[RPBE] TiSi2 [Fddd, no. 70], structure type C54, axis convention c > a > b, shear plane (001), shear direction [100], other σ_ij = 0 (remark: the same calculation in r2SCAN missed its lab check): theoretical shear strength at the first true-stress peak = 14.0 GPa
[binary-encounter-Bethe (BEB) theory on Hartree-Fock orbitals with an ωB97M-V threshold] gaseous Pb(OH)4, name: tetrahydroxolead (remark: not checked against measurements; too low, as an outer core shell is left out): total cross section for ionization by electron impact at 100 eV = 9.83 Å², total cross section for ionization by electron impact at 200 eV = 8.41 Å², total cross section for ionization by electron impact at 500 eV = 5.23 Å², total cross section for ionization by electron impact at 1000 eV = 3.24 Å²
[hybrid DFT (HSE06)] one Cl atom replacing one O atom in amorphous In-Ga-Zn oxide (In:Ga:Zn atomic ratio 1:2:1), at an O site originally bonded to Ga at 1.84 Å, Zn at 1.88 Å, Ga at 1.88 Å (remark: a learned potential made the glass; not checked against measurements; one site in one model; may include the glass's own relaxation; the ion has left its site, so it's more like an interstitial near a neutral vacancy; includes a lasting rearrangement of the glass): (+/-) thermodynamic transition level below the conduction band edge = -0.88 eV
[LAK on r²SCAN geometries] amorphous In-Ga-Zn-O (In:Ga:Zn = 5:1:3), In atom (bonded to 5 O; 2.94 Å from the defect) at interstitial H (charge +1; as a hydroxyl; nearest metals In at 2.5 Å, In at 2.7 Å, Zn at 2.8 Å, In at 2.9 Å and In at 3.0 Å) (remark: such values missed their lab check, which had only other elements; a learned potential made the glass): C_Q (e²qQ/h) of ¹¹⁵In = -161 MHz
[hybrid DFT (HSE06)] one F atom replacing one O atom in amorphous In-Ga-Zn oxide (In:Ga:Zn atomic ratio 1:3:6) (remark: a learned potential made the glass; not checked against measurements): site-to-site standard deviation of the oxygen vacancy filling energy (from ½F2, charge 0 → +1, E_F at the conduction band minimum) = 0.32 eV, site-to-site standard deviation of the oxygen vacancy filling energy (from ½F2, charge +2 → +1, E_F at the conduction band minimum) = 0.35 eV
[r²SCAN+rVV10] P adsorbed on free-standing single-layer h-BN (remark: not checked against measurements): formation energy when neutral (from black P) = 3.41 eV
[transition-state theory on rev-vdW-DF2//r²SCAN+rVV10] amorphous SiO2 with 4.1 OH per nm², reaction O-[C3H9Si]* + Hf(NEtMe)4 → O-Hf(NEtMe)3* + [C3H9Si]NEtMe (Hf(NEtMe)4 = tetrakis(ethylmethylamido)hafnium) at a full inhibitor layer of (dimethylamino)trimethylsilane (bound by SiMe3(NMe2) + H* → SiC3H9* + C2H7N; 2.8 per nm²), 1.45 nm² cell, gas at 10 Pa (remark: not checked against measurements; a higher saddle may lie on the way; from a constrained structure, not a true saddle; one patch of a glass that a learned potential made; the slab has a lower form; with estimated vibrations): log10 of the net turnover frequency in s⁻¹ at 150 °C, neglecting competing reactions = -34.6, log10 of the net turnover frequency in s⁻¹ at 250 °C, neglecting competing reactions = -29.6, log10 of the net turnover frequency in s⁻¹ at 350 °C, neglecting competing reactions = -26.1
[B3LYP-D4/C-PCM with no outer waters] [Ti(C6H4O2)(OH)2(H2O)2] dissolved in water, distorted octahedral, singlet, ligand bound by 2 phenolic O; ligand, in any protonation state: catecholate: shortest bond length from Ti to the ligand's phenolic O = 1.919 Å, longest bond length from Ti to the ligand's phenolic O = 1.969 Å, minimum Ti–OH bond distance = 1.841 Å, length of the longest titanium–hydroxide bond = 1.847 Å, r_min(Ti–O_water) = 2.168 Å, longest Ti–O(H2O) bond = 2.230 Å
[rev-vdW-DF2] reaction Ti(N(CH3)2)* → Ti(CH3NCH2)* + H* on Al-terminated Al3Ti(110) (remark: this method missed its lab check; the program warned about an electronic state; the barrier may be too low, as DFT didn't follow the whole path): intrinsic activation energy of the surface step, from the adsorbed reactant = 0.54 eV
[ωB97X-D3(BJ)] encounter complex in the gas-phase protolytic reaction of TiI4 with N2H4 yielding Ti(NH2NH)I3 and HI, in the singlet electronic state: H-I internuclear distance for the bond formed in going from reactants to products = 2.88 Å, hydrogen-iodine bond order from Mayer analysis for the bond that the reaction forms = 0.03
[r²SCAN+rVV10] H-covered Si(110), reaction H* + H* → H2(g) (recombinative desorption) at two top atoms that surface each other across a trough (Ge-H and Ge-H), 1.25 nm² cell (remark: this method missed its lab check on barriers): activation barrier = 1.84 eV, ΔE‡_rev (adsorbed products) = 0.12 eV
[ωB97M-V//ωB97X-D3(BJ)] gas-phase reaction Si(OCH3)3(CH2CH2CH3) + B(OH)(OSiH3)2 → Si(OCH3)2(CH2CH2CH3)(OB(OSiH3)2) + CH3OH, second reactant: a molecular model of boron's hydroxyl; surface modeled: silica (remark: not checked against measurements): enthalpy of the singlet transition state relative to the separated reactants at 298 K = 79.0 kJ/mol